First-principles data

| crystal | space group | case | theory | cell volume per atom [Å³/atom] |
|---|---|---|---|---|
| tetragonal Ti3TaIn2 | #123 | pressurized to 10 GPa | PET-OMat-S (machine-learned potential) | 17 |